Within r2SCAN, a neutral aluminum vacancy (next to 8 Al and 4 Ti) in TiMoAl4 [I-4m2] (cell size N_atoms = 48) (remark: doubtful: the cells may differ in a second way, such as a distortion that only some of them made, so their differences needn't come from the stated change) is found to have a maximum atomic displacement in the host lattice of 0.129 angstrom.
A neutral aluminum self-interstitial in Zr3AlO [Cmcm] (cell size N_atoms = 30) was studied in r2SCAN, where its maximum atomic displacement in the host lattice equals 0.749 angstrom.
A neutral Se interstitial in ZrTi4Se10 [P-3m1] (45-atom cell) was studied in r2SCAN+D3(BJ), where its maximum atomic displacement in the host lattice equals 0.654 angstrom.
Within r2SCAN, a neutral oxygen interstitial defect in Sr3Au4Cu2 [C2/m] (cell size N_atoms = 27) is found to have a maximum atomic displacement in the host lattice of 0.368 angstrom.
A neutral hydrogen interstitial defect in Fe3Al (triiron aluminide) [Fm-3m] (cell size N_atoms = 32) was studied in r2SCAN, where its maximum atomic displacement in the host lattice equals 0.118 angstrom.
Within r2SCAN, a neutral H interstitial in InGa5Al2N8 [C222] (32-atom cell) is found to have a maximum atomic displacement in the host lattice of 0.176 angstrom.
A neutral oxygen interstitial defect in CoPd6Zn [P4/mmm] (cell size N_atoms = 32) was studied in r2SCAN, where its maximum atomic displacement in the host lattice equals 0.257 angstrom.
A neutral Se vacancy (site 3 of 6) in Ag2In2SiSe6 [Cc] (44-atom cell) was studied in HSE06, where its maximum atomic displacement in the host lattice equals 0.823 angstrom.
Within r2SCAN, a neutral rubidium self-interstitial in Rb6AlSb3 [P21/m] (cell size N_atoms = 40) is found to have a maximum atomic displacement in the host lattice of 1.629 angstrom.
Within r2SCAN, a neutral B interstitial in Hf4CuGa [P4/mcc] (24-atom cell) is found to have a maximum atomic displacement in the host lattice of 0.455 angstrom.
Within r2SCAN, a neutral oxygen self-interstitial in Ti3Cu2O [P4132] (cell size N_atoms = 24) is found to have a maximum atomic displacement in the host lattice of 0.319 angstrom.
A neutral barium self-interstitial in Ba4As [I4/m] (cell size N_atoms = 25) was studied in PBEsol, where its maximum atomic displacement in the host lattice equals 1.031 angstrom.
A neutral I interstitial in AgTlI2 [I4/mcm] (32-atom cell) was studied in r2SCAN, where its maximum atomic displacement in the host lattice equals 1.425 angstrom.
A neutral O interstitial in PtNb2Se6 [C2/m] (27-atom cell) was studied in r2SCAN+D3(BJ), where its maximum atomic displacement in the host lattice equals 0.897 angstrom.
Within r2SCAN, a neutral Cu interstitial in In5AlAs4Sb2 [P1] (24-atom cell) is found to have a maximum atomic displacement in the host lattice of 0.229 angstrom.
A neutral lithium interstitial defect in TaSi3C4 [Amm2] (cell size N_atoms = 32) was studied in r2SCAN, where its maximum atomic displacement in the host lattice equals 0.222 angstrom.
Within r2SCAN, a neutral cadmium vacancy (next to 1 O) in Cd2OS [P3m1] (cell size N_atoms = 36) is found to have a maximum atomic displacement in the host lattice of 0.357 angstrom.
Within r2SCAN, a neutral gallium self-interstitial in Ga3Al3As4Sb2 [Pmm2] (cell size N_atoms = 24) is found to have a maximum atomic displacement in the host lattice of 0.192 angstrom.
Within r2SCAN, a neutral tantalum self-interstitial in Ta5WAl2C4 [P-3m1] (cell size N_atoms = 48) (remark: doubtful: the cells may differ in a second way, such as a distortion that only some of them made, so their differences needn't come from the stated change) is found to have a maximum atomic displacement in the host lattice of 2.843 angstrom.
A neutral hydrogen interstitial defect in stillwellite-type lead borophosphate (cell size N_atoms = 24) was studied in r2SCAN, where its maximum atomic displacement in the host lattice equals 0.527 angstrom.
A neutral nitrogen interstitial defect in PtCu8 [I4/mmm] (cell size N_atoms = 27) was studied in r2SCAN, where its maximum atomic displacement in the host lattice equals 0.121 angstrom.
A neutral hydrogen interstitial defect in ordered GaP0.5Sb0.5 [P1] (cell size N_atoms = 32) was studied in r2SCAN, where its maximum atomic displacement in the host lattice equals 0.606 angstrom.
A neutral C interstitial in Sn2Ge3C [Cm] (30-atom cell) was studied in r2SCAN, where its maximum atomic displacement in the host lattice equals 0.678 angstrom.
A neutral oxygen vacancy (next to 1 Al) in ordered MgIn0.5Al1.5O4 [C2/m] (cell size N_atoms = 28) was studied in r2SCAN, where its maximum atomic displacement in the host lattice equals 0.474 angstrom.